DFT results

formula, space group, theory, remark, magnetization M [μ_B/atom]
tetragonal CoCuNi6, P4/mmm, r2SCAN meta-GGA, the magnetic order is undecided, 0.00
hexagonal GeSe, P63mc, r2SCAN+rVV10, -, 0.00
rhombohedral F3H4NPb, R3c, optB86b-vdW, -, 0.00
cubic ordered NiGe0.25Si1.75, P-43m, r2SCAN meta-GGA, -, 0.00
triclinic DyF4Na, P1, r2SCAN meta-GGA, 4f moments left out, 0.00
orthorhombic LuTe3, Cmcm, r2SCAN+rVV10, -, 0.00
tetragonal GaHg2LiS4, I-42m, HSE06+D3, -, 0.00
monoclinic AsGe2Mg4Ni6O16, Cm, r2SCAN meta-GGA, -, 0.10
monoclinic CIY, C2/m, r2SCAN+D4, -, 0.00
trigonal LiS2Sc, P3m1, r2SCAN+rVV10, -, 0.00
monoclinic O6Te2Th, P21/c, r2SCAN+rVV10, -, 0.00
monoclinic C3Hf8N4, C2/m, r2SCAN meta-GGA, -, 0.00